First-principles data

the aqueous cleavage of the Si-N bond of SiF3-NHSiH3 (a cluster model of silicon nitride) by acetic acid (3 added explicit waters, c(etchant) = 1 mol/L, along the associative path) was studied in ωB97M-V/SMD//B3LYP-D4 (remark: this method missed its lab check; the change with temperature is unreliable; ωB97M-V's Si-N barriers are far below those from measured etch rates), where its Gibbs energy barrier at 80 °C (largest rise from the reactants or any minimum reached first, even off the path) equals 44.9 kJ/mol and its log10 of the Eyring rate per bond in s⁻¹ (80 °C, 1 mol/L of etchant) equals 6.2.